Computed values

Formula  Case  Functional  Remark  Activation energy relative to the separately adsorbed reactants [eV]
conversion of adsorbed RuCl₂(CO)₃ and adsorbed AlH₃ into adsorbed RuCl(CO)₃ and adsorbed AlH₃Cl on Al/Ru-terminated RuAl(110)  -  optB88-vdW//rev-vdW-DF2  the same calculation in rev-vdW-DF2 missed its lab check; a much lower path may exist; the path's real top is probably higher; only an estimate, as no saddle converged  2.02
the reaction Ni(Me-amd)2* + H* → Ni(Me-amd)* + HMe-amd* on Ni/Si-terminated NiSi(010) (axes b < a < c)  HMe-amd: N,N'-dimethylacetamidine, Me-amd: N,N'-dimethylacetamidinate  rev-vdW-DF2  this method missed its lab check; the surface itself rearranges; only an estimate, as no saddle converged  0.80
conversion of adsorbed HfI₂ and adsorbed hydrogen into adsorbed HfI and adsorbed HI on Hf/N-terminated HfN(100)  -  r²SCAN+rVV10//rev-vdW-DF2  the same calculation in rev-vdW-DF2 missed its lab check; freeing the products takes more than this barrier; a reactant or product has no intact minimum  3.29
reaction Rh(MeCp)(chd)* + O* → Rh(MeCp)* + cyclo[CH(O)CH2CH2CHCHCH]* on Rh(111) precovered with 7.6 O per nm²  1.57 nm² cell, chd: 1,3-cyclohexadiene  optB88-vdW//rev-vdW-DF2  the same calculation in rev-vdW-DF2 missed its lab check on clean surfaces' barriers; includes a transfer of charge that depends on the cell, and is probably overstated; the layer has a lower arrangement that the search missed; the layer rearranges into a higher form than its reference, and a lower one may exist; the search may have missed a lower arrangement of the layer; the path may rise further; only an estimate, as no saddle converged  1.31
reaction Ti(CH3)2Cp2* + H* → Ti(CH3)2(Cp)* + CpH* on Si-terminated C54-TiSi2(111) precovered with 13.2 H per nm²  1.82 nm² cell  r²SCAN+rVV10//rev-vdW-DF2  the same calculation in rev-vdW-DF2 missed its lab check on clean surfaces' barriers; the surface itself rearranges; the layer rearranges into a lower form than its reference; the layer has a lower arrangement that the search missed; the search may have missed a lower arrangement of the layer; may include a further rebuilding of the surface; only an estimate, as no saddle converged  1.69
the reaction Ti(CH3)Cl3* + SiI3* → Ti(CH3)Cl2* + SiClI3* on Si/Ti-terminated Ti5Si3(0001)  -  r²SCAN+rVV10//rev-vdW-DF2  the same calculation in rev-vdW-DF2 missed its lab check; run without spin, with rev-vdW-DF2's change with spin added; the program warned about an electronic state; only an estimate, as no saddle converged  1.89
boron-assisted abstraction MoO₂Cl₂* + B* → MoO₂Cl* + BCl* on Mo(321) precovered with 16.2 B per nm²  1.11 nm² cell  rev-vdW-DF2  this method missed its lab check on clean surfaces' barriers; it may split as it lands; the barrier may be far too high, as the path may not begin at the reactant's lowest pose; the surface itself rearranges; the layer rearranges into a higher form than its reference, and a lower one may exist; the search may have missed a lower arrangement of the layer  1.40
surface reaction H₂* + Cl* → HCl* + H* on the Si-terminated Mo₅Si₃(110) surface  -  RPBE//rev-vdW-DF2  -  1.43